Calculated properties

* a-Ga-Zn-O (cation ratio Ga:Zn = 5:1), O atom (bonded to 3 Ga; 3.12 Å from the defect) at an O vacancy (charge +2; the missing O was bonded to 3 Ga; nearest metals Ga at 2.2 Å, Ga at 2.3 Å, Ga at 2.4 Å, Ga at 2.9 Å and Ga at 3.3 Å): r2SCAN (remark: not checked against measurements; a learned potential made the glass; without the cell's charged background, about 0.2 eV higher per unit of positive charge; with the core hole its sign may differ) initial-state O 1s core-level binding energy shift relative to the O average in the defect-free film 0.50 eV, initial-state O 1s core-level binding energy shift relative to the same atom in the defect-free structure 0.40 eV
* a-Ga-Zn-O (cation ratio Ga:Zn = 2:1), O atom (of a hydroxyl; neighbours Zn at 1.93 Å (which has 4 O), Ga at 1.94 Å (6 O); H at 0.973 Å; 0.97 Å from the defect) at interstitial H (charge -1; as a hydroxyl; nearest metals Zn at 2.3 Å, Ga at 2.4 Å, Zn at 2.9 Å, Ga at 2.9 Å and Ga at 3.1 Å): r2SCAN (remark: not checked against measurements; a learned potential made the glass; metals trap two of the electrons; includes a lasting rearrangement of the glass; without the cell's charged background, about 0.2 eV higher per unit of positive charge; with the core hole its sign may differ) initial-state O 1s core-level binding energy shift relative to the O average in the defect-free film 0.04 eV, initial-state O 1s core-level binding energy shift relative to the same atom in the defect-free structure 0.74 eV
* a-Ga-Zn-O (cation ratio Ga:Zn = 1:1), O atom (bonded to 1 Ga and 2 Zn; 3.44 Å from the defect) at an O vacancy holding two H (charge +2; as one H on metal and a hydroxyl; the missing O was bonded to 2 Ga and 1 Zn; nearest metals Zn at 1.7 Å, Ga at 1.8 Å, Ga at 3.0 Å, Ga at 3.1 Å and Ga at 3.6 Å): r2SCAN (remark: not checked against measurements; a learned potential made the glass; includes a lasting rearrangement of the glass; without the cell's charged background, about 0.2 eV higher per unit of positive charge; with the core hole its sign may differ) initial-state O 1s core-level binding energy shift relative to the O average in the defect-free film -0.21 eV, initial-state O 1s core-level binding energy shift relative to the same atom in the defect-free structure 0.07 eV
* amorphous In-Ga-Zn oxide (In:Ga:Zn = 1:3:6), O atom (bonded to 3 Ga and 1 Zn; 2.49 Å from the defect) at an O vacancy with one H 3.7 Å away (charge -1; as H on metal; the missing O was bonded to 1 Ga and 3 Zn; the metals nearest to the vacant site are Ga at 1.3 Å, Ga at 1.7 Å, Zn at 2.3 Å, Zn at 3.3 Å and Zn at 3.4 Å): r2SCAN (remark: not checked against measurements; a learned potential made the glass; metals trap two of the electrons, and in HSE06 such forms are almost never as stable as charge +1; without the cell's charged background, about 0.2 eV higher per unit of positive charge; with the core hole its sign may differ) initial-state O 1s core-level binding energy shift relative to the O average in the defect-free film 0.93 eV, initial-state O 1s core-level binding energy shift relative to the same atom in the defect-free structure 0.05 eV